ωB97M-V/SMD//B3LYP-D4 run on In–P bond oxidation in In(OH)2(H2O)-PH2 (InP cluster model) by aqueous H2O2, 3 further explicit waters, etchant at 1 mol/L, multistep oxidation (remark: this method missed its lab check; B3LYP-D4 and ωB97M-V disagree, so the saddle may be misplaced; probably too high, as this functional overestimates saddles with a long O-O bond; the metal has fewer neighbors than in many solids, so may react far more easily than its film; the metal may hold too few waters; ωB97M-V's barriers on metals are below measured ones) finished: continuum solvation component of the Gibbs free energy barrier at 25 °C = -53.6 kJ mol⁻¹
ωB97M-V/SMD//B3LYP-D4 run on hydrolysis of the Al–O bond in the Al2O3 cluster model Al(OH)F(H2O)-OAl(OH)2(H2O) by H2O in aqueous solution, 3 further explicit waters, in pure water, hydrolysis (remark: this method missed its lab check; the metal has fewer neighbors than in many solids, so may react far more easily than its film; the metal may hold too few waters; ωB97M-V's barriers on metals are below measured ones; forms with a further bridge, which can be much lower, were left out) finished: continuum solvation component of the Gibbs free energy barrier at 25 °C = -24.6 kJ mol⁻¹, zero-point vibrational energy (ZPVE) contribution to the Gibbs energy of activation at 25 °C = -6.5 kJ mol⁻¹, thermal enthalpy correction to ΔG‡ (excluding ZPE) at 25 °C = -1.8 kJ mol⁻¹, contribution of the entropy of activation to ΔG‡ at 25 °C (−TΔS‡) = 2.7 kJ mol⁻¹